Relaxed structures from a DFT study of the reaction Ge-Se + HF → Ge-F + H-Se of one molecule with one Ge-Se bond in amorphous GeSe2

They can include metastable forms, forms that only their symmetry keeps from distorting, and reference structures, such as a clean host or a free molecule. Many lattices were held, and may come from another functional. Learned potentials proposed many of the starting structures, and made any amorphous part.

A cell of the film with the gas or its products, at a minimum along the reaction's path (1 F, 34 Ge, 1 H and 68 Se atoms), relaxed in r2SCAN+rVV10:
104
Lattice="14.4029 -0.4137 -0.1666 -0.4284 14.7986 0.2895 -0.1702 0.2859 14.8278" pbc="T T T"
Ge 5.513 6.868 0.202
Se 5.322 4.483 0.461
Se 8.914 5.428 0.489
Se 9.089 12.678 0.812
Se 0.685 12.626 0.944
Se 9.68 1.882 1.018
Se 5.691 11.384 1.098
Ge 6.915 13.386 1.333
Se 12.74 5.045 1.452
Ge 3.401 8.188 1.92
Se 13.534 8.914 2.127
Se 5.669 7.727 2.436
Se 1.844 6.519 2.543
Se 0.702 1.379 2.551
Ge 5.052 4.324 2.82
Ge 12.552 6.896 2.918
Se 7.464 -0.123 3.043
Se 2.578 10.094 3.002
Se 4.549 1.978 3.131
Ge 4.463 11.518 3.115
Se 3.415 13.618 3.228
Se 11.211 14.486 3.388
Se 7.142 4.719 3.889
Se 10.435 7.221 3.995
Ge 2.301 2.031 4.098
Ge 3.255 5.462 4.074
Ge 13.842 -0.155 4.281
Se -0.215 12.686 4.352
Se 13.833 6.425 4.88
Se 5.989 11.012 4.865
Ge 10.432 -0.005 5.06
Ge 1.907 13.309 5.091
Se 11.402 3.451 5.209
Se 1.807 4.037 5.241
Ge 6.707 13.239 5.206
Ge 6.335 1.754 5.273
Se 9.377 2.181 5.254
Se 4.317 6.856 5.667
Ge 11.924 7.449 5.859
Se 2.309 0.598 5.977
Ge 6.078 5.243 5.962
Se 12.105 9.817 5.987
Se 8.872 12.826 6.062
Se 1.603 9.979 6.678
Se 5.285 14.429 6.672
Se 12.169 0.33 6.812
Se 5.182 3.238 6.891
Se 2.832 11.958 6.853
Se 7.9 6.251 7.086
Ge 11.779 4.132 7.491
Ge 13.918 10.178 7.513
Se 13.99 3.401 7.938
Se 11.458 6.458 7.952
Se 5.121 8.962 8.093
Se 1.692 6.76 8.166
Se -0.15 12.896 8.247
H 6.521 3.073 8.623
Ge 12.087 13.16 8.643
Se 10.507 11.453 8.684
Ge 10.809 0.976 8.779
Ge 6.747 7.355 8.841
Se 8.648 0.066 8.953
Se 6.712 11.467 9.011
Se 10.267 3.248 9.076
Ge 3.646 7.557 9.316
F 7.019 3.04 9.439
Se 13.328 9.111 9.546
Ge 8.668 12.594 9.749
Se 2.429 0.233 10.003
Se 5.236 5.908 9.969
Ge 0.587 7.864 9.982
Se 8.587 8.25 10.052
Se 12.385 -0.138 10.191
Se 2.477 4.037 10.218
Ge 0.131 4.353 10.374
Ge 7.356 10.125 10.888
Se 2.534 8.734 11.034
Se 13.723 5.932 11.154
Se 5.599 14.794 11.181
Ge 1.9 2.073 11.433
Se 14.082 2.287 11.86
Se 8.673 11.774 11.983
Ge 3.426 14.526 12.128
Se 9.558 0.489 12.334
Se 5.638 9.369 12.33
Se -0.385 13.487 12.344
Se 7.225 3.414 12.518
Ge 7.245 1.029 12.637
Se 11.014 4.27 12.919
Se 3.343 12.263 12.869
Se 3.167 1.436 13.338
Se 7.015 7.671 13.412
Se 11.347 8.003 13.49
Se 0.442 9.809 13.498
Ge 1.096 12.12 13.601
Ge 9 3.678 14.065
Ge 12.983 13.038 14.327
Se 3.318 8.247 14.386
Se 11.389 11.297 14.384
Ge 10.19 0.259 14.601
Ge 11.036 5.947 14.593
Se 12.567 0.357 14.675
Se 6.145 0.669 14.702
Ge 12.847 9.447 14.654

A cell of the film with the gas or its products, at a minimum along the reaction's path (1 F, 34 Ge, 1 H and 68 Se atoms), relaxed in r2SCAN+rVV10:
104
Lattice="14.4029 -0.4137 -0.1666 -0.4284 14.7986 0.2895 -0.1702 0.2859 14.8278" pbc="T T T"
Se 12.751 0.095 -0.127
Se 6.34 0.437 -0.054
Ge 5.516 6.901 0.158
Se 5.279 4.528 0.378
Se 8.892 5.42 0.473
Se 9.082 12.72 0.942
Se 9.698 1.922 1.022
Se 0.706 12.637 0.984
Se 5.723 11.469 1.163
Se 12.735 5.057 1.451
Ge 6.928 13.475 1.471
Ge 3.409 8.253 1.855
Se 13.502 8.937 2.164
Se 1.8 6.61 2.42
Se 5.665 7.766 2.385
Se 0.588 1.367 2.511
Ge 4.951 4.293 2.723
Ge 12.557 6.897 2.934
Se 2.584 10.127 2.988
Se 4.464 2.006 3.052
Se 7.354 -0.041 3.183
Ge 4.46 11.555 3.153
Se 3.405 13.647 3.272
Se 11.17 14.513 3.41
Se 7.039 4.684 3.83
Ge 3.177 5.5 3.935
Ge 2.256 2.049 3.974
Se 10.441 7.179 4.02
Ge 13.812 -0.14 4.276
Se -0.242 12.695 4.375
Se 13.865 6.46 4.889
Se 5.976 11.033 4.911
Ge 10.425 0.037 5.096
Se 1.687 4.083 5.058
Ge 1.878 13.34 5.109
Se 11.612 3.427 5.227
Se 9.487 2.273 5.335
Ge 6.667 13.26 5.311
Se 4.21 6.928 5.553
Ge 5.985 5.366 5.82
Se 2.27 0.666 5.917
Ge 11.934 7.438 5.873
Se 12.101 9.809 5.977
Se 8.867 12.874 6.105
Ge 6.825 1.674 6.29
Se 1.585 9.985 6.609
Se 12.209 0.311 6.824
Se 4.851 3.371 6.788
Se 2.822 11.959 6.846
Se 5.287 14.265 6.939
Se 7.831 6.129 7.057
Ge 11.865 4.107 7.508
Ge 13.927 10.176 7.492
F 7.272 2.062 7.997
Se 14.076 3.412 7.998
Se 11.441 6.421 7.952
Se 5.157 8.937 8.046
H 5.445 3.671 8.108
Se 1.715 6.731 8.179
Se -0.095 12.878 8.265
Se 10.587 11.412 8.662
Ge 12.143 13.144 8.652
Ge 10.858 0.939 8.804
Ge 6.755 7.326 8.818
Se 8.727 -0.035 9.062
Se 10.352 3.219 9.104
Se 6.8 11.45 9.05
Ge 3.655 7.581 9.296
Se 13.323 9.082 9.511
Ge 8.792 12.509 9.816
Se 2.446 0.248 10.049
Se 5.246 5.948 10.028
Ge 0.605 7.871 9.972
Se 8.633 8.169 9.987
Se 12.457 -0.156 10.204
Se 2.527 4.046 10.352
Ge 0.176 4.365 10.44
Ge 7.43 10.051 10.869
Se 2.549 8.811 10.975
Se 13.781 5.958 11.201
Se 5.616 14.755 11.24
Ge 1.908 2.06 11.513
Se 14.085 2.294 11.91
Se 8.825 11.592 12.009
Ge 3.432 14.505 12.176
Se 5.678 9.347 12.278
Se 9.578 0.417 12.391
Se -0.384 13.46 12.384
Se 7.255 3.353 12.472
Ge 7.272 0.972 12.698
Se 11.024 4.31 12.908
Se 3.347 12.237 12.902
Se 3.164 1.391 13.41
Se 7.043 7.666 13.387
Se 11.296 8.051 13.538
Se 0.42 9.805 13.533
Ge 1.101 12.108 13.648
Ge 9.016 3.68 14.038
Se 3.349 8.321 14.323
Ge 13.001 13.058 14.377
Se 11.388 11.344 14.487
Ge 11.02 5.971 14.604
Ge 10.204 0.264 14.662
Ge 12.827 9.47 14.691

A cell of the film after the reaction (1 F, 34 Ge, 1 H and 68 Se atoms), relaxed in r2SCAN+rVV10:
104
Lattice="14.4029 -0.4137 -0.1666 -0.4284 14.7986 0.2895 -0.1702 0.2859 14.8278" pbc="T T T"
Se 6.379 0.697 0.047
Ge 5.468 6.988 0.117
Se 5.094 4.624 0.259
Se 8.764 5.461 0.419
Se 0.703 12.784 0.948
Se 9.695 2.073 1.003
Se 8.97 12.867 0.988
Se 5.599 11.739 1.169
Se 12.614 5.177 1.424
Ge 6.865 13.701 1.577
Ge 3.437 8.316 1.909
Se 13.51 8.996 2.196
Se 1.786 6.692 2.42
Se 5.695 7.765 2.374
Se 3.98 2.031 2.564
Ge 4.805 4.258 2.599
Se 0.291 1.228 2.819
Ge 12.484 6.992 2.942
Se 2.639 10.164 3.104
Ge 4.503 11.606 3.245
Se 7.328 0.131 3.334
Se 11.26 13.486 3.346
Se 3.499 13.711 3.522
Se 6.938 4.496 3.657
Ge 3.119 5.482 3.908
Se 10.395 7.358 4.048
Ge 2.129 2.018 4.077
Ge 13.314 13.994 4.409
Se 0.097 12.371 4.691
Se 9.722 2.046 4.785
Ge 10.654 -0.202 4.897
Se 13.77 6.418 4.875
Se 6.135 11.124 4.891
Se 1.53 4.107 4.979
Se 11.536 3.491 5.129
Ge 2.135 13.358 5.428
Ge 6.688 13.377 5.424
Se 4.222 6.846 5.514
Ge 6.002 5.259 5.697
Ge 11.913 7.493 5.9
Se 12.255 9.849 6.023
Se 2.234 0.721 6.075
Se 12.687 0.105 6.21
Se 8.873 12.982 6.272
Se 5.024 3.203 6.432
Se 1.772 9.984 6.808
Se 7.855 6.153 6.854
Se 3.056 11.937 7.125
Se 5.285 14.239 7.079
Ge 7.084 1.471 7.509
Ge 11.653 4.139 7.489
H 4.544 3.716 7.734
Ge -0.353 10.557 7.768
Se 13.903 3.448 7.893
Se 11.335 6.472 7.936
Se 5.158 8.92 7.992
Se 1.702 6.71 8.104
Ge 10.792 0.983 8.257
Se 0.046 12.797 8.506
Ge 12.281 13.216 8.536
Se 10.677 11.523 8.597
Ge 6.764 7.265 8.663
F 6.106 1.781 8.984
Se 6.853 11.449 8.988
Se 10.18 3.215 9.053
Ge 3.675 7.515 9.218
Se 8.79 0.061 9.346
Se 13.367 9.002 9.555
Se 12.542 0.108 9.814
Se 5.258 5.826 9.81
Ge 8.826 12.54 9.776
Se 8.624 8.086 9.888
Se 2.6 0.176 10.007
Ge 0.632 7.77 9.971
Se 2.485 3.974 10.126
Ge 0.132 4.28 10.323
Ge 7.486 10.001 10.763
Se 2.598 8.637 10.993
Se 13.799 5.855 11.176
Ge 1.98 2.018 11.386
Se 5.753 14.275 11.586
Se 14.146 2.198 11.812
Se 8.966 11.461 11.906
Se 5.678 9.359 12.137
Se 13.878 13.093 12.193
Ge 3.461 14.422 12.213
Se 9.599 0.465 12.431
Se 7.233 3.333 12.377
Ge 7.279 0.965 12.756
Se 10.958 4.475 12.849
Se 3.204 12.164 12.927
Se 3.244 1.438 13.316
Se 6.969 7.658 13.296
Se 0.261 9.854 13.562
Ge 0.955 12.147 13.618
Se 11.017 8.281 13.715
Ge 8.974 3.751 13.961
Se 3.344 8.523 14.371
Ge 12.97 13.219 14.391
Ge 10.888 6.1 14.588
Ge 10.19 0.382 14.697
Se 12.56 0.551 14.668
Se 11.344 11.529 14.676
Ge 12.715 9.587 14.759

A cell of the film with the gas or its products, at a minimum along the reaction's path (1 F, 34 Ge, 1 H and 68 Se atoms), relaxed in r2SCAN+rVV10:
104
Lattice="14.85 -0.4396 0.6758 -0.4417 14.331 0.0771 0.707 0.0677 14.2996" pbc="T T T"
Se 2.856 4.135 0.873
Se 13.359 6.083 0.943
Se 6.684 3.365 0.975
Se 0.253 9.703 0.967
Ge 4.4 2.28 1.346
Ge 12.928 8.352 1.49
Se 10.273 3.316 1.58
F 2.941 10.506 1.704
H 2.955 11.428 2.005
Se 8.473 9.765 2.171
Ge 12.183 4.566 2.357
Se 3.594 13.386 2.37
Ge 13.079 1.144 2.643
Se 6.263 6.915 2.667
Ge 5.7 11.862 2.7
Ge 8.73 7.304 2.845
Se 14.066 3.263 2.942
Ge 6.244 4.606 2.963
Ge 0.84 8.866 3.11
Se 3.065 8.025 3.215
Se 10.823 0.877 3.385
Se 11.686 8.936 3.43
Se 1.487 1.614 3.581
Se 14.63 -0.349 3.733
Se 4.004 4.17 3.745
Se 6.734 13.904 3.73
Se 10.617 12.929 4.218
Se 7.834 3.649 4.44
Se 11.094 5.198 4.384
Se 14.58 6.493 4.645
Se 0.617 10.7 4.607
Ge 12.344 7.147 4.824
Se 4.226 11.591 5.224
Ge 8.469 13.212 5.181
Se 8.075 7.54 5.532
Se 2.93 7.729 5.526
Ge 0.983 2.07 5.904
Ge 2.484 10.046 5.924
Ge 4.322 3.599 6.021
Se 8.195 11.061 6.109
Ge 7.617 5.24 6.154
Se 5.174 1.55 6.647
Se 9.262 0.611 6.728
Se 13.508 2.172 6.723
Se 2.068 3.997 6.776
Ge 5.98 11.24 6.87
Se 1.252 14.312 6.885
Se 11.885 7.995 6.991
Se 5.506 5.332 7.212
Ge 9.663 7.303 7.347
Se 5.454 9.047 7.505
Se 9.376 4.97 7.724
Se 2.039 10.902 8.088
Se 0.371 7.322 8.23
Se 5.543 13.083 8.271
Se 12.49 13.074 8.257
Ge 7.991 -0.041 8.623
Ge 13.127 1.028 8.761
Ge 5.104 2.616 8.934
Ge 1.498 0.375 9.121
Ge 0.359 9.551 9.128
Se 9.087 8.635 9.233
Se 11.154 1.883 9.744
Se 3.85 6.953 9.666
Se 7.292 1.857 9.814
Ge 5.646 8.526 9.812
Se 12.915 9.833 9.79
Se 3.701 0.459 10.102
Se 0.427 6.076 10.222
Se 7.556 7.159 10.232
Ge 13.121 12.133 10.306
Se 8.653 12.882 10.297
Se 14.814 1.634 10.356
Se 0.487 12.796 10.45
Se 5.559 10.683 10.712
Ge 10.657 0.028 11.182
Ge 2.142 7.448 11.185
Se 11.91 7.085 11.346
Se 1.138 9.554 11.366
Se 2.371 3.615 11.546
Se 5.859 4.629 11.877
Se 9.073 4.252 11.963
Se 11.909 12.972 12.147
Ge 3.252 1.544 12.229
Se 9.371 9.818 12.474
Ge 11.046 5.274 12.616
Se 12.854 3.728 12.686
Ge 3.821 4.893 12.98
Ge 5.405 10.711 13.085
Se 3.321 11.827 13.08
Se 5.458 1.18 13.194
Ge 11.126 8.392 13.161
Se 9.903 0.889 13.287
Se 2.795 7.009 13.382
Ge 7.547 5.482 13.504
Se 2.06 0.431 13.952
Ge 11.845 2.08 14.053
Se 12.731 9.842 14.12
Se 7.099 12.116 14.091
Se 5.977 8.678 14.163
Ge 8.05 9.896 14.447
Ge 3.744 13.712 14.409
Se 13.653 0.639 14.623
Se 10.527 6.598 14.6

A cell of the film with the gas or its products, at a minimum along the reaction's path (1 F, 34 Ge, 1 H and 68 Se atoms), relaxed in r2SCAN+rVV10:
104
Lattice="14.85 -0.4396 0.6758 -0.4417 14.331 0.0771 0.707 0.0677 14.2996" pbc="T T T"
Se 2.807 4.164 0.863
Se 13.316 6.12 0.941
Se 6.574 3.299 0.966
Se 0.146 9.829 0.964
Ge 4.277 2.25 1.34
Ge 12.853 8.386 1.48
Se 10.193 3.299 1.635
Se 8.59 9.694 1.957
H 4.09 12.031 2.02
Ge 12.143 4.553 2.316
F 5.461 10.707 2.28
Se 3.339 13.265 2.366
Se 6.234 6.921 2.559
Ge 13.032 1.139 2.687
Se 14.069 3.256 2.737
Ge 8.702 7.236 2.791
Ge 6.165 4.613 2.915
Se 3.022 8.381 2.915
Ge 0.758 9.017 3.1
Se 11.642 8.928 3.458
Se 1.468 1.672 3.561
Se 7.121 13.116 3.574
Se 14.652 -0.335 3.699
Se 3.935 4.216 3.735
Ge 6.564 10.623 3.729
Se 10.933 1.014 3.807
Se 7.778 3.695 4.382
Se 11.147 5.151 4.398
Se 14.629 6.582 4.646
Se 0.602 10.798 4.658
Ge 12.355 7.129 4.82
Se 10.917 13.186 4.848
Se 3.196 7.946 5.216
Se 4.328 11.745 5.274
Ge 8.586 13.154 5.386
Se 8.074 7.575 5.502
Ge 0.955 2.098 5.893
Ge 2.565 10.173 5.859
Ge 4.26 3.649 6.015
Ge 7.56 5.281 6.099
Se 8.883 0.79 6.682
Se 5.113 1.608 6.669
Se 13.479 2.197 6.692
Se 8.308 11.172 6.658
Se 1.659 -0.004 6.776
Se 2.009 4.04 6.764
Se 11.879 7.915 7.005
Ge 5.959 11.311 7.048
Se 5.443 5.42 7.137
Ge 9.635 7.264 7.328
Se 5.44 9.052 7.46
Se 9.305 4.931 7.666
Se 0.321 7.324 8.122
Se 2.047 10.877 8.063
Se 12.433 13.096 8.224
Se 5.421 13.118 8.45
Ge 7.872 0.025 8.673
Ge 13.075 1.05 8.725
Ge 5.024 2.67 8.959
Ge 0.302 9.546 9.041
Ge 1.441 0.378 9.088
Se 9.055 8.57 9.237
Se 3.769 6.84 9.573
Se 11.13 1.932 9.734
Se 12.858 9.851 9.743
Ge 5.549 8.422 9.75
Se 7.194 1.905 9.893
Se 3.631 0.5 10.091
Se 0.358 6.042 10.091
Se 7.497 7.118 10.222
Se 8.668 12.92 10.198
Se 14.761 1.635 10.325
Ge 13.073 12.153 10.275
Se 0.444 12.789 10.408
Se 5.208 10.552 10.627
Ge 2.071 7.404 11.082
Ge 10.616 0.069 11.155
Se 11.921 7.028 11.329
Se 1.052 9.5 11.286
Se 2.273 3.623 11.565
Se 9.042 4.247 11.912
Se 5.792 4.612 11.85
Se 11.857 12.993 12.119
Ge 3.13 1.537 12.224
Se 9.378 9.834 12.376
Ge 11.021 5.235 12.607
Se 12.811 3.668 12.77
Ge 3.759 4.897 12.961
Ge 5.353 10.687 12.986
Ge 11.084 8.375 13.09
Se 9.794 0.899 13.247
Se 5.303 1.11 13.228
Se 3.207 11.699 13.155
Se 2.735 7.025 13.294
Ge 7.497 5.424 13.477
Se 7.056 12.118 13.797
Se 1.878 0.41 13.895
Se 5.989 8.643 14.006
Ge 11.72 2.041 14.108
Se 12.669 9.836 14.081
Ge 7.982 9.964 14.306
Ge 3.513 13.651 14.411
Se 10.46 6.601 14.546
Se 13.387 0.468 14.744

A cell of the film after the reaction (1 F, 34 Ge, 1 H and 68 Se atoms), relaxed in r2SCAN+rVV10:
104
Lattice="14.85 -0.4396 0.6758 -0.4417 14.331 0.0771 0.707 0.0677 14.2996" pbc="T T T"
Se 2.797 4.131 0.858
Se 6.576 3.306 0.965
Se 13.324 6.115 0.952
Se 0.149 9.832 0.961
Ge 4.289 2.237 1.338
Ge 12.858 8.385 1.472
Se 10.204 3.298 1.644
Se 8.584 9.693 1.963
H 4.077 12.018 2.023
Ge 12.147 4.559 2.337
F 5.446 10.695 2.277
Se 3.328 13.255 2.364
Se 6.224 6.926 2.56
Ge 13.04 1.142 2.687
Se 14.066 3.262 2.792
Ge 8.693 7.235 2.791
Ge 6.158 4.619 2.914
Se 3.016 8.381 2.916
Ge 0.756 9.027 3.1
Se 11.638 8.939 3.439
Se 1.474 1.663 3.563
Se 7.093 13.119 3.585
Se 14.656 -0.339 3.693
Se 3.931 4.211 3.732
Ge 6.541 10.62 3.731
Se 10.915 0.983 3.757
Se 7.783 3.716 4.379
Se 11.14 5.174 4.41
Se 14.62 6.6 4.657
Se 0.602 10.808 4.658
Ge 12.348 7.156 4.82
Se 10.899 13.153 4.808
Se 3.189 7.947 5.217
Se 4.319 11.745 5.277
Ge 8.578 13.151 5.381
Se 8.062 7.601 5.492
Ge 0.956 2.085 5.894
Ge 2.559 10.173 5.863
Ge 4.262 3.652 6.013
Ge 7.56 5.306 6.093
Se 8.909 0.784 6.683
Se 5.122 1.612 6.662
Se 13.479 2.18 6.686
Se 8.305 11.169 6.655
Se 2.008 4.029 6.765
Se 1.222 14.316 6.856
Se 11.865 7.973 6.993
Ge 5.957 11.309 7.046
Se 5.442 5.427 7.135
Ge 9.627 7.302 7.319
Se 5.432 9.052 7.464
Se 9.312 4.966 7.656
Se 0.314 7.316 8.137
Se 2.044 10.871 8.069
Se 12.435 13.082 8.223
Se 5.426 13.124 8.439
Ge 7.881 0.023 8.669
Ge 13.074 1.037 8.721
Ge 5.028 2.665 8.955
Ge 1.443 0.371 9.09
Ge 0.305 9.539 9.053
Se 9.042 8.593 9.236
Se 3.768 6.842 9.583
Se 11.132 1.924 9.734
Ge 5.549 8.422 9.755
Se 12.862 9.845 9.757
Se 7.197 1.902 9.888
Se 3.634 0.494 10.088
Se 0.357 6.04 10.11
Se 7.501 7.122 10.218
Se 8.667 12.917 10.204
Se 14.76 1.627 10.32
Ge 13.074 12.149 10.277
Se 0.444 12.785 10.413
Se 5.247 10.562 10.622
Ge 2.074 7.398 11.099
Ge 10.618 0.066 11.16
Se 11.904 7.026 11.316
Se 1.061 9.498 11.296
Se 2.278 3.614 11.558
Se 9.039 4.239 11.918
Se 5.793 4.608 11.851
Se 11.862 12.992 12.122
Ge 3.136 1.528 12.222
Se 9.379 9.84 12.381
Ge 11.016 5.236 12.605
Se 12.81 3.676 12.763
Ge 3.759 4.885 12.963
Ge 5.359 10.686 12.983
Ge 11.084 8.374 13.086
Se 5.31 1.098 13.227
Se 3.211 11.69 13.152
Se 9.807 0.895 13.259
Se 2.74 7.014 13.308
Ge 7.496 5.428 13.475
Se 7.057 12.117 13.807
Se 1.884 0.4 13.89
Se 5.99 8.64 14.002
Ge 11.732 2.05 14.109
Se 12.678 9.83 14.068
Ge 7.981 9.961 14.31
Ge 3.517 13.641 14.407
Se 10.467 6.602 14.547
Se 13.428 0.503 14.727

A cell of the film with the gas or its products, at a minimum along the reaction's path (1 F, 34 Ge, 1 H and 68 Se atoms), relaxed in r2SCAN+rVV10:
104
Lattice="14.4029 -0.4137 -0.1666 -0.4284 14.7986 0.2895 -0.1702 0.2859 14.8278" pbc="T T T"
Se 12.735 0.088 -0.124
Ge 5.53 6.868 0.255
Se 5.358 4.481 0.525
Se 8.913 5.476 0.475
Se 9.101 12.693 0.854
Se 9.653 1.912 1.034
Se 0.684 12.664 0.986
Se 5.712 11.367 1.145
F 9.951 8.563 1.352
Ge 6.921 13.379 1.378
Se 12.713 5.033 1.458
Ge 3.418 8.169 1.984
Se 13.501 8.894 2.154
H 10 8.596 2.297
Se 5.691 7.728 2.489
Se 0.711 1.425 2.615
Se 1.876 6.491 2.623
Ge 5.092 4.317 2.886
Ge 12.566 6.861 2.944
Se 2.582 10.086 3.041
Se 11.648 -0.271 3.124
Se 7.451 -0.119 3.077
Se 4.573 1.978 3.195
Ge 4.467 11.509 3.151
Se 3.423 13.613 3.261
Se 7.184 4.71 3.95
Se 10.446 7.13 4.074
Ge 2.332 2.039 4.16
Ge 3.306 5.45 4.155
Ge 13.849 -0.144 4.316
Se -0.218 12.698 4.372
Se 13.856 6.423 4.908
Se 5.983 11.011 4.913
Ge 10.43 0.003 5.086
Ge 1.908 13.305 5.117
Ge 6.715 13.237 5.239
Se 9.357 2.178 5.291
Se 11.404 3.443 5.256
Ge 6.382 1.76 5.379
Se 1.897 4.024 5.363
Se 4.377 6.835 5.741
Ge 11.966 7.453 5.915
Se 2.321 0.581 6.019
Ge 6.142 5.215 6.045
Se 12.104 9.817 6.032
Se 8.891 12.816 6.069
Se 1.603 9.978 6.726
Se 5.313 14.417 6.731
Se 12.174 0.337 6.835
Se 2.823 11.962 6.89
Se 5.387 3.217 7.066
Se 7.936 6.33 7.128
Ge 11.78 4.135 7.528
Ge 13.92 10.18 7.561
Se 13.985 3.383 7.97
Se 11.504 6.464 8.005
Se 1.693 6.769 8.202
Se 5.111 8.997 8.15
Se -0.16 12.902 8.272
Se 10.495 11.462 8.733
Ge 12.076 13.168 8.669
Ge 10.812 0.981 8.801
Ge 6.757 7.399 8.881
Se 8.649 0.075 8.952
Se 10.274 3.252 9.13
Se 6.692 11.491 9.067
Ge 3.647 7.569 9.355
Se 13.331 9.119 9.597
Ge 8.657 12.611 9.794
Se 2.432 0.227 10.033
Se 5.257 5.933 10.002
Ge 0.588 7.863 10.025
Se 8.583 8.293 10.113
Se 12.38 -0.131 10.219
Se 2.493 4.033 10.231
Ge 0.148 4.35 10.396
Se 6.027 0.042 10.904
Ge 7.339 10.158 10.951
Se 2.533 8.723 11.087
Se 13.734 5.917 11.188
Ge 1.913 2.076 11.455
Se 14.098 2.286 11.885
Se 8.657 11.816 12.036
Ge 3.435 14.54 12.157
Se 9.56 0.499 12.371
Se 5.623 9.388 12.385
Se -0.385 13.507 12.383
Se 7.205 3.406 12.536
Ge 7.247 1.021 12.681
Se 11.015 4.282 12.931
Se 3.358 12.286 12.918
Se 3.176 1.451 13.364
Se 11.516 7.946 13.374
Se 7.018 7.692 13.458
Se 0.462 9.847 13.556
Ge 1.106 12.157 13.648
Ge 8.999 3.71 14.073
Se 11.381 11.308 14.435
Ge 12.976 13.045 14.364
Se 3.322 8.227 14.45
Ge 10.189 0.28 14.643
Ge 11.035 5.99 14.581
Se 6.134 0.647 14.731
Ge 12.835 9.451 14.669

A cell of the film with the gas or its products, at a minimum along the reaction's path (1 F, 34 Ge, 1 H and 68 Se atoms), relaxed in r2SCAN+rVV10:
104
Lattice="14.4029 -0.4137 -0.1666 -0.4284 14.7986 0.2895 -0.1702 0.2859 14.8278" pbc="T T T"
Ge 5.569 6.897 0.313
Se 9.069 5.403 0.438
Se 5.451 4.515 0.582
Se 9.116 12.711 0.775
Se 9.715 1.929 0.901
Se 0.727 12.686 0.888
Se 13.1 5.034 0.986
Se 5.718 11.409 1.059
Ge 6.942 13.41 1.307
Ge 3.432 8.216 2.019
Se 13.576 8.93 2.037
F 10.949 6.985 2.343
Ge 12.704 6.806 2.476
Se 5.7 7.772 2.548
Se 0.712 1.42 2.577
Se 1.868 6.619 2.789
Ge 5.107 4.347 2.935
Se 7.465 -0.103 3.016
Se 2.589 10.184 2.965
Ge 4.499 11.556 3.079
Se 4.545 2.012 3.155
Se 3.47 13.665 3.217
Se 11.259 14.514 3.336
Ge 2.315 2.064 4.127
Se 7.175 4.711 4.053
Ge 3.32 5.473 4.213
Ge 13.872 -0.182 4.26
Se -0.137 12.676 4.322
Se 13.214 6.254 4.716
Se 9.624 7.968 4.66
Se 6.018 11 4.817
Ge 10.472 -0.033 5.01
Se 11.181 3.591 5.149
Ge 1.972 13.324 5.084
Ge 6.748 13.224 5.168
Se 9.319 2.089 5.266
Se 1.828 4.045 5.321
Ge 6.326 1.734 5.35
Se 4.399 6.795 5.848
Ge 11.633 7.635 5.86
H 9.082 8.652 5.852
Se 12.302 9.915 5.914
Se 2.334 0.601 5.981
Se 8.928 12.771 5.965
Ge 6.108 5.123 6.16
Se 12.209 0.335 6.748
Se 5.341 14.356 6.689
Se 1.771 9.994 6.813
Se 2.933 12.025 6.868
Se 5.271 3.11 7.07
Ge 11.684 4.209 7.432
Se 7.9 6.091 7.377
Ge -0.367 10.615 7.694
Se 13.884 3.414 7.873
Se 11.577 6.543 7.981
Se 1.671 6.816 8.17
Se 5.157 8.912 8.229
Se -0.08 12.932 8.239
Se 10.56 11.459 8.643
Ge 12.139 13.174 8.602
Ge 10.817 0.98 8.7
Se 8.671 0.027 8.856
Se 10.216 3.242 9.031
Ge 6.732 7.282 9.043
Se 6.761 11.414 9.024
Ge 3.615 7.538 9.401
Se 13.328 9.17 9.542
Ge 8.714 12.574 9.723
Se 2.438 0.27 9.939
Ge 0.552 7.892 9.996
Se 12.39 -0.113 10.138
Se 2.406 4.057 10.096
Se 5.162 5.899 10.175
Se 8.591 8.214 10.203
Ge 0.063 4.365 10.301
Se 6.035 0.054 10.821
Ge 7.381 10.136 10.956
Se 13.668 5.936 11.118
Se 2.488 8.719 11.101
Ge 1.881 2.11 11.358
Se 14.064 2.305 11.81
Se 8.719 11.814 11.978
Ge 3.436 14.586 12.064
Se 9.558 0.504 12.264
Se -0.369 13.512 12.287
Se 5.662 9.416 12.427
Se 7.188 3.421 12.466
Ge 7.249 1.035 12.599
Se 10.987 4.301 12.682
Se 3.381 12.327 12.819
Se 3.169 1.501 13.262
Se 11.362 8.064 13.379
Se 0.502 9.857 13.447
Se 7.047 7.723 13.506
Ge 1.134 12.173 13.548
Ge 9.039 3.71 13.932
Ge 13.016 13.08 14.277
Ge 11.131 5.942 14.394
Se 11.424 11.337 14.369
Ge 10.207 0.281 14.53
Se 3.343 8.204 14.493
Ge 12.883 9.485 14.549
Se 12.582 0.391 14.613
Se 6.155 0.679 14.662
